First-principles data

| compound | symmetry | functional | average linear thermal expansion coefficient at room temperature (HSE06, full QHA) [ppm/°C] | fraction of the positive contribution to thermal expansion canceled by modes with negative Grüneisen parameters at room temperature (HSE06) [%] |
|---|---|---|---|---|
| rhombohedral Dy1 Fe1 O3 | R3c | HSE06 | 6.3 | 4 |